Relaxed structures from a DFT study of Na on Ga's site at the perfect basal screw dislocation in GaN (P63mc)

They can include metastable forms and reference structures, such as a clean host or a free molecule. Learned potentials proposed many of the starting structures, and made any amorphous part.

The defect in the perfect supercell (Ga287N288Na, charge +2, net moment 2.2 μB), relaxed in r2SCAN:
576
Lattice="16.5425 -15.5511 0 16.5425 15.5511 0 0 0 12.7345" pbc="T T T"
N 18.381 -13.345 0.002
Ga 14.694 -12.953 0.001
N 14.702 -11.005 0
N 20.232 -10.987 0
Ga 12.86 -10.368 0
Ga 18.38 -10.371 0
N 12.865 -8.417 0.001
N 18.38 -8.419 0.001
N 23.893 -8.417 0
Ga 9.191 -7.781 0.001
Ga 14.701 -7.774 0.001
Ga 20.218 -7.776 0.001
N 9.193 -5.828 0
N 14.705 -5.824 0
N 20.217 -5.825 0
N 25.73 -5.827 0
Ga 7.356 -5.193 0
Ga 12.866 -5.187 0
Ga 18.379 -5.184 0
Ga 23.892 -5.186 0
N 7.355 -3.237 0
N 12.868 -3.235 0
N 18.379 -3.233 0
N 23.89 -3.234 0
N 29.401 -3.237 0
Ga 3.708 -2.642 0.001
Ga 9.196 -2.599 0.001
Ga 14.706 -2.595 0.001
Ga 20.217 -2.594 0.001
Ga 25.727 -2.597 0
N 3.95 -0.729 -0.001
N 9.199 -0.645 0
N 14.706 -0.643 0
N 20.217 -0.642 0
N 25.726 -0.644 0
N 31.236 -0.645 0
Na 1.841 -0.043 -0.001
Ga 7.367 -0.006 0
Ga 12.87 -0.004 0
Ga 18.379 -0.003 0
Ga 23.888 -0.004 0
Ga 29.389 -0.004 -0.001
N 7.354 1.947 0
N 12.867 1.948 0
N 18.379 1.95 0
N 23.891 1.949 0
N 29.405 1.949 0
Ga 3.722 2.613 0.002
Ga 9.196 2.588 0
Ga 14.705 2.588 0
Ga 20.217 2.588 0
Ga 25.728 2.588 0
N 9.19 4.54 0
N 14.704 4.541 0
N 20.217 4.541 0
N 25.732 4.54 0
Ga 7.355 5.183 0
Ga 12.865 5.177 -0.001
Ga 18.379 5.178 -0.001
Ga 23.894 5.177 0
N 12.863 7.13 0
N 18.38 7.133 0
N 23.896 7.13 0
Ga 9.19 7.772 0
Ga 14.7 7.763 0
Ga 20.218 7.768 0.001
N 14.697 9.715 0
N 20.218 9.728 0
Ga 12.859 10.359 -0.001
Ga 18.38 10.36 -0.001
N 18.381 12.347 0
Ga 14.694 12.946 0
N 15.613 -13.598 1.595
Ga 17.437 -12.937 1.631
N 11.945 -11.01 1.592
N 17.453 -10.986 1.604
Ga 15.61 -10.359 1.595
Ga 21.146 -10.359 1.6
N 10.11 -8.419 1.592
N 15.621 -8.412 1.593
N 21.138 -8.412 1.594
Ga 11.947 -7.779 1.593
Ga 17.461 -7.776 1.592
Ga 22.978 -7.775 1.593
N 6.438 -5.832 1.592
N 11.949 -5.827 1.592
N 17.461 -5.825 1.592
N 22.974 -5.825 1.592
Ga 10.111 -5.189 1.592
Ga 15.623 -5.185 1.592
Ga 21.136 -5.185 1.591
Ga 26.647 -5.189 1.592
N 4.605 -3.253 1.605
N 10.112 -3.236 1.592
N 15.624 -3.234 1.592
N 21.135 -3.234 1.592
N 26.646 -3.236 1.592
Ga 6.444 -2.605 1.597
Ga 11.951 -2.596 1.592
Ga 17.461 -2.594 1.592
Ga 22.972 -2.595 1.592
Ga 28.482 -2.599 1.593
N 6.468 -0.648 1.605
N 11.952 -0.644 1.592
N 17.461 -0.642 1.592
N 22.972 -0.643 1.592
N 28.48 -0.645 1.592
Ga 4.64 0.008 1.63
Ga 10.117 -0.005 1.592
Ga 15.624 -0.003 1.591
Ga 21.134 -0.003 1.592
Ga 26.64 -0.004 1.591
Ga 32.109 0.008 1.605
N 10.111 1.948 1.592
N 15.623 1.95 1.592
N 21.135 1.949 1.592
N 26.648 1.948 1.592
N 4.604 1.953 1.599
Ga 6.449 2.593 1.597
Ga 11.95 2.587 1.592
Ga 17.461 2.588 1.592
Ga 22.973 2.588 1.592
Ga 28.483 2.59 1.592
N 6.436 4.542 1.593
N 11.947 4.539 1.592
N 17.461 4.541 1.591
N 22.975 4.54 1.592
Ga 10.11 5.179 1.591
Ga 15.623 5.178 1.591
Ga 21.137 5.178 1.591
Ga 26.648 5.18 1.592
N 10.107 7.132 1.592
N 15.623 7.132 1.592
N 21.138 7.132 1.591
Ga 11.945 7.769 1.592
Ga 17.461 7.768 1.591
Ga 22.979 7.766 1.593
N 11.943 9.722 1.592
N 17.46 9.728 1.59
Ga 15.612 10.345 1.591
Ga 21.144 10.345 1.599
N 15.606 12.298 1.592
Ga 17.445 12.911 1.617
N 0.782 -0.727 1.821
N 18.383 -13.598 3.192
Ga 14.691 -12.958 3.193
N 14.7 -11.009 3.186
N 20.219 -11.005 3.185
Ga 12.86 -10.369 3.185
Ga 18.383 -10.358 3.194
N 12.866 -8.418 3.185
N 18.381 -8.411 3.186
N 23.894 -8.418 3.184
Ga 9.191 -7.781 3.185
Ga 14.702 -7.775 3.187
Ga 20.219 -7.773 3.186
N 9.193 -5.828 3.184
N 14.705 -5.825 3.184
N 20.217 -5.823 3.184
N 25.729 -5.827 3.184
Ga 7.357 -5.193 3.185
Ga 12.867 -5.187 3.184
Ga 18.379 -5.185 3.184
Ga 23.892 -5.187 3.184
N 7.359 -3.239 3.187
N 12.868 -3.235 3.184
N 18.379 -3.233 3.184
N 23.89 -3.235 3.184
N 29.401 -3.238 3.185
Ga 3.68 -2.606 3.188
Ga 9.197 -2.6 3.186
Ga 14.706 -2.595 3.184
Ga 20.217 -2.594 3.184
Ga 25.727 -2.597 3.184
N 3.68 -0.645 3.187
N 9.203 -0.646 3.187
N 14.707 -0.643 3.184
N 20.216 -0.642 3.183
N 25.727 -0.644 3.184
N 31.215 -0.648 3.202
Ga 1.851 0.008 3.229
Ga 7.375 -0.002 3.199
Ga 12.87 -0.004 3.184
Ga 18.379 -0.003 3.183
Ga 23.888 -0.004 3.183
Ga 29.38 -0.002 3.188
N 7.358 1.949 3.188
N 12.867 1.948 3.184
N 18.379 1.95 3.183
N 23.892 1.948 3.184
N 29.4 1.949 3.185
Ga 3.68 2.598 3.189
Ga 9.198 2.589 3.186
Ga 14.705 2.588 3.184
Ga 20.217 2.588 3.184
Ga 25.728 2.588 3.184
N 9.192 4.541 3.184
N 14.704 4.541 3.183
N 20.218 4.541 3.183
N 25.732 4.54 3.184
Ga 7.356 5.182 3.186
Ga 12.865 5.178 3.183
Ga 18.379 5.178 3.183
Ga 23.893 5.178 3.184
N 12.864 7.131 3.184
N 18.379 7.132 3.183
N 23.896 7.13 3.185
Ga 9.19 7.771 3.184
Ga 14.701 7.766 3.186
Ga 20.22 7.762 3.186
N 14.699 9.72 3.186
N 20.221 9.715 3.187
Ga 18.384 10.345 3.189
Ga 12.86 10.358 3.184
N 18.388 12.298 3.195
Ga 14.693 12.946 3.187
N 15.622 -13.604 4.776
Ga 17.456 -12.956 4.785
N 11.944 -11.011 4.777
N 17.46 -11.008 4.778
Ga 15.62 -10.367 4.777
Ga 21.141 -10.366 4.778
N 10.11 -8.419 4.776
N 15.623 -8.417 4.776
N 21.137 -8.416 4.777
Ga 11.947 -7.779 4.777
Ga 17.459 -7.774 4.778
Ga 22.976 -7.777 4.776
N 6.435 -5.829 4.776
N 11.949 -5.827 4.776
N 17.461 -5.824 4.776
N 22.973 -5.826 4.775
Ga 10.112 -5.19 4.776
Ga 15.623 -5.185 4.776
Ga 21.136 -5.185 4.776
Ga 26.647 -5.19 4.775
N 4.599 -3.237 4.777
N 10.114 -3.237 4.777
N 15.624 -3.234 4.776
N 21.135 -3.234 4.776
N 26.646 -3.237 4.776
Ga 6.439 -2.601 4.777
Ga 11.952 -2.597 4.777
Ga 17.462 -2.594 4.776
Ga 22.972 -2.595 4.776
Ga 28.482 -2.6 4.777
N 0.911 -0.65 4.8
N 6.439 -0.645 4.777
N 11.954 -0.644 4.776
N 17.462 -0.642 4.775
N 22.971 -0.643 4.775
N 28.477 -0.646 4.779
Ga 4.607 -0.004 4.782
Ga 10.119 -0.004 4.779
Ga 15.625 -0.003 4.775
Ga 21.134 -0.003 4.775
Ga 26.639 -0.004 4.777
Ga 32.156 -0.006 4.78
N 4.597 1.949 4.776
N 10.113 1.948 4.777
N 15.623 1.949 4.775
N 21.135 1.949 4.775
N 26.646 1.948 4.776
Ga 6.438 2.591 4.778
Ga 11.951 2.588 4.776
Ga 17.461 2.588 4.776
Ga 22.973 2.587 4.776
Ga 28.481 2.589 4.779
N 6.434 4.542 4.776
N 11.948 4.54 4.775
N 17.461 4.541 4.775
N 22.975 4.539 4.775
Ga 10.111 5.18 4.776
Ga 15.622 5.177 4.775
Ga 21.137 5.176 4.776
Ga 26.648 5.18 4.776
N 10.107 7.132 4.776
N 15.621 7.13 4.776
N 21.139 7.129 4.777
Ga 11.945 7.769 4.776
Ga 17.459 7.765 4.777
Ga 22.977 7.768 4.777
N 11.943 9.723 4.776
N 17.458 9.719 4.777
Ga 15.62 10.358 4.775
Ga 21.141 10.358 4.777
N 15.621 12.314 4.775
Ga 17.46 12.944 4.78
N 18.384 -13.601 6.368
Ga 14.698 -12.963 6.368
N 14.703 -11.011 6.367
N 20.218 -11.008 6.367
Ga 12.863 -10.37 6.367
Ga 18.381 -10.366 6.368
N 12.866 -8.419 6.368
N 18.38 -8.416 6.368
N 23.893 -8.418 6.367
Ga 9.191 -7.781 6.368
Ga 14.703 -7.777 6.368
Ga 20.218 -7.775 6.368
N 9.192 -5.828 6.367
N 14.705 -5.826 6.367
N 20.217 -5.825 6.367
N 25.729 -5.827 6.367
Ga 7.356 -5.191 6.367
Ga 12.868 -5.188 6.367
Ga 18.38 -5.184 6.367
Ga 23.891 -5.187 6.367
N 7.357 -3.237 6.368
N 12.869 -3.236 6.368
N 18.379 -3.233 6.368
N 23.89 -3.235 6.367
N 29.405 -3.237 6.367
Ga 3.679 -2.602 6.368
Ga 9.196 -2.598 6.368
Ga 14.706 -2.595 6.368
Ga 20.217 -2.594 6.368
Ga 25.726 -2.598 6.368
N 3.68 -0.645 6.367
N 9.196 -0.645 6.367
N 14.708 -0.643 6.367
N 20.217 -0.642 6.367
N 25.724 -0.645 6.367
N 31.238 -0.646 6.367
Ga 1.849 0.002 6.367
Ga 7.361 -0.005 6.367
Ga 12.872 -0.004 6.367
Ga 18.379 -0.003 6.367
Ga 23.887 -0.004 6.367
Ga 29.398 -0.005 6.367
N 7.355 1.948 6.368
N 12.868 1.948 6.367
N 18.379 1.949 6.367
N 23.89 1.948 6.367
N 29.405 1.947 6.367
Ga 3.68 2.593 6.368
Ga 9.194 2.588 6.368
Ga 14.706 2.587 6.367
Ga 20.217 2.587 6.367
Ga 25.727 2.588 6.368
N 9.19 4.54 6.367
N 14.704 4.54 6.367
N 20.218 4.539 6.367
N 25.731 4.54 6.367
Ga 7.354 5.182 6.367
Ga 12.866 5.179 6.367
Ga 18.38 5.177 6.367
Ga 23.893 5.178 6.367
N 12.864 7.132 6.367
N 18.381 7.13 6.367
N 23.895 7.131 6.367
Ga 9.189 7.771 6.368
Ga 14.702 7.769 6.367
Ga 20.219 7.767 6.368
N 14.701 9.723 6.367
N 20.219 9.721 6.367
Ga 12.862 10.36 6.367
Ga 18.381 10.355 6.367
N 18.383 12.31 6.367
Ga 14.699 12.95 6.368
N 0.912 -0.65 7.935
N 15.622 -13.604 7.96
Ga 17.456 -12.957 7.952
N 11.944 -11.011 7.958
N 17.46 -11.008 7.957
Ga 15.62 -10.367 7.958
Ga 21.141 -10.366 7.957
N 10.11 -8.419 7.959
N 15.623 -8.417 7.96
N 21.137 -8.416 7.959
Ga 11.947 -7.779 7.959
Ga 17.459 -7.774 7.958
Ga 22.976 -7.777 7.959
N 6.435 -5.829 7.958
N 11.949 -5.827 7.959
N 17.461 -5.824 7.959
N 22.973 -5.826 7.959
Ga 10.112 -5.19 7.958
Ga 15.623 -5.185 7.959
Ga 21.136 -5.185 7.958
Ga 26.647 -5.189 7.958
N 4.599 -3.237 7.958
N 10.114 -3.237 7.958
N 15.624 -3.234 7.96
N 21.135 -3.234 7.959
N 26.646 -3.237 7.959
Ga 6.439 -2.6 7.958
Ga 11.952 -2.597 7.959
Ga 17.462 -2.594 7.96
Ga 22.972 -2.595 7.96
Ga 28.482 -2.6 7.958
N 6.439 -0.645 7.957
N 11.953 -0.644 7.958
N 17.462 -0.642 7.959
N 22.971 -0.643 7.959
N 28.476 -0.646 7.954
Ga 4.607 -0.004 7.951
Ga 10.119 -0.004 7.955
Ga 15.625 -0.003 7.959
Ga 21.134 -0.003 7.959
Ga 26.639 -0.004 7.957
Ga 32.156 -0.006 7.954
N 4.597 1.949 7.96
N 10.112 1.948 7.958
N 15.624 1.949 7.959
N 21.135 1.949 7.959
N 26.646 1.948 7.959
Ga 6.438 2.591 7.958
Ga 11.951 2.588 7.959
Ga 17.461 2.588 7.96
Ga 22.973 2.587 7.96
Ga 28.481 2.589 7.957
N 6.433 4.542 7.959
N 11.947 4.54 7.958
N 17.461 4.541 7.959
N 22.975 4.54 7.959
Ga 10.111 5.18 7.958
Ga 15.622 5.177 7.958
Ga 21.137 5.177 7.958
Ga 26.648 5.18 7.958
N 10.107 7.132 7.959
N 15.621 7.13 7.958
N 21.139 7.129 7.958
Ga 11.945 7.769 7.959
Ga 17.459 7.765 7.958
Ga 22.977 7.768 7.959
N 11.943 9.723 7.958
N 17.458 9.719 7.956
Ga 15.62 10.357 7.958
Ga 21.141 10.358 7.957
N 15.622 12.314 7.96
Ga 17.46 12.945 7.955
N 18.383 -13.598 9.545
Ga 14.691 -12.959 9.543
N 14.7 -11.009 9.549
Ga 12.86 -10.369 9.549
Ga 18.383 -10.358 9.541
Ga 14.702 -7.775 9.55
Ga 20.219 -7.773 9.55
Ga 7.356 -5.193 9.549
N 7.358 -3.239 9.548
N 29.4 -3.239 9.55
Ga 3.68 -2.605 9.548
Ga 9.197 -2.6 9.55
N 3.68 -0.644 9.546
N 9.202 -0.646 9.548
N 31.214 -0.648 9.532
Ga 1.852 0.008 9.505
Ga 7.374 -0.001 9.535
Ga 29.38 -0.002 9.544
N 7.358 1.949 9.547
N 29.4 1.949 9.55
Ga 3.68 2.599 9.547
Ga 9.198 2.59 9.55
N 9.192 4.541 9.55
Ga 7.356 5.183 9.548
Ga 14.701 7.766 9.549
Ga 20.22 7.762 9.549
N 14.699 9.719 9.547
N 20.221 9.715 9.547
Ga 18.384 10.345 9.543
Ga 12.86 10.358 9.549
N 18.389 12.297 9.539
Ga 14.693 12.947 9.548
N 20.219 -11.004 9.55
N 12.866 -8.418 9.551
N 18.381 -8.411 9.55
N 23.894 -8.418 9.551
Ga 9.191 -7.781 9.551
N 9.193 -5.828 9.55
N 14.705 -5.825 9.551
N 20.217 -5.823 9.551
N 25.729 -5.827 9.55
Ga 12.867 -5.187 9.551
Ga 18.379 -5.185 9.551
Ga 23.892 -5.187 9.55
N 12.868 -3.235 9.551
N 18.379 -3.233 9.551
N 23.89 -3.235 9.551
Ga 14.706 -2.595 9.552
Ga 20.217 -2.594 9.552
Ga 25.727 -2.597 9.551
N 14.707 -0.643 9.551
N 20.217 -0.642 9.551
N 25.727 -0.644 9.55
Ga 12.87 -0.004 9.55
Ga 18.379 -0.003 9.551
Ga 23.888 -0.004 9.551
N 12.867 1.948 9.551
N 18.379 1.95 9.551
N 23.891 1.948 9.551
Ga 14.705 2.587 9.551
Ga 20.217 2.588 9.551
Ga 25.728 2.588 9.551
N 14.704 4.54 9.55
N 20.218 4.541 9.551
N 25.731 4.54 9.551
Ga 12.865 5.178 9.55
Ga 18.379 5.178 9.55
Ga 23.893 5.178 9.55
N 12.864 7.131 9.551
N 18.379 7.132 9.551
N 23.896 7.131 9.55
Ga 9.189 7.772 9.551
N 0.782 -0.728 10.913
N 15.613 -13.598 11.141
Ga 17.437 -12.938 11.107
N 11.945 -11.01 11.143
N 17.453 -10.986 11.132
Ga 15.61 -10.359 11.14
Ga 21.146 -10.359 11.134
N 10.11 -8.419 11.143
N 15.621 -8.412 11.143
N 21.138 -8.412 11.142
Ga 11.947 -7.779 11.143
Ga 17.461 -7.776 11.144
Ga 22.978 -7.775 11.143
N 6.438 -5.832 11.142
N 11.949 -5.827 11.143
N 17.461 -5.825 11.143
N 22.974 -5.825 11.143
Ga 10.111 -5.189 11.142
Ga 15.623 -5.185 11.142
Ga 21.136 -5.185 11.143
Ga 26.647 -5.189 11.142
N 4.605 -3.253 11.13
N 10.112 -3.236 11.143
N 15.624 -3.234 11.143
N 21.135 -3.234 11.143
N 26.646 -3.236 11.143
Ga 6.443 -2.605 11.139
Ga 11.951 -2.596 11.143
Ga 17.461 -2.594 11.143
Ga 22.972 -2.595 11.143
Ga 28.482 -2.599 11.142
N 6.467 -0.648 11.13
N 11.952 -0.644 11.143
N 17.462 -0.642 11.143
N 22.972 -0.643 11.143
N 28.48 -0.645 11.142
Ga 4.639 0.009 11.103
Ga 10.117 -0.005 11.142
Ga 15.624 -0.003 11.143
Ga 21.134 -0.003 11.143
Ga 26.64 -0.005 11.142
Ga 32.109 0.007 11.127
N 10.111 1.948 11.142
N 15.623 1.949 11.143
N 21.135 1.949 11.143
N 26.648 1.948 11.143
N 4.603 1.953 11.137
Ga 6.449 2.593 11.139
Ga 11.95 2.587 11.143
Ga 17.461 2.588 11.143
Ga 22.973 2.588 11.143
Ga 28.482 2.59 11.143
N 6.436 4.543 11.141
N 11.947 4.539 11.142
N 17.461 4.541 11.143
N 22.975 4.54 11.143
Ga 10.11 5.18 11.142
Ga 15.623 5.178 11.142
Ga 21.137 5.178 11.143
Ga 26.648 5.18 11.142
N 10.107 7.132 11.143
N 15.622 7.132 11.142
N 21.138 7.133 11.144
Ga 11.945 7.769 11.143
Ga 17.46 7.768 11.143
Ga 22.979 7.766 11.143
N 11.943 9.722 11.142
N 17.46 9.728 11.143
Ga 15.612 10.345 11.141
Ga 21.144 10.345 11.135
N 15.605 12.298 11.143
Ga 17.444 12.911 11.118
